## orthorhombic MgAu11 (Cmmm, #65)
r2SCAN results
⟨q_Bader⟩(Mg): 1.66 e
⟨q_Bader⟩(Au): -0.15 e

## monoclinic C16H12CoN2O6 (P21/c, #14)
r2SCAN+rVV10 results
⟨q_Bader⟩(N): -1.28 e
⟨q_Bader⟩(H): 0.28 e
⟨q_Bader⟩(Co): 1.48 e
⟨q_Bader⟩(C): 0.33 e
⟨q_Bader⟩(O): -1.26 e